Task: estimate the DFT (r2SCAN) result for monoclinic Ag2 Mg1 S1 Se3 Si1 [No. 7].
Answer: calculated density 4.59 g/cm³, E_compound − E_competing phases 24 meV atom⁻¹ and cohesive energy of the solid 3.50 eV per atom

Task: estimate the DFT (r2SCAN) result for a tetragonal Bi1 Cu2 La3 O8(103) slab [No. 99].
Answer: surface energy per unit area 0.85 J m⁻²

Q: What does DFT (r2SCAN) give for Ti3BiTe [P21/m]?
A: The net spin moment is 0.00 μ_B/atom.

Task: estimate the hybrid DFT (HSE06) result for orthorhombic Ge1 Mg2 S4 [No. 62].
Answer: calculated E_g^dir 3.59 eV and calculated E_g^SOC 3.47 eV